Computed values

formula; space group; method; crystal density [g/cm^3]; decomposition energy (negative if stable) [meV per atom]; cohesive energy of the solid [eV/atom]; DOS at the Fermi level [per eV per atom]
Hf6BaN8; P2/c; r²SCAN+rVV10; 10.39; -3; 7.27; 0.14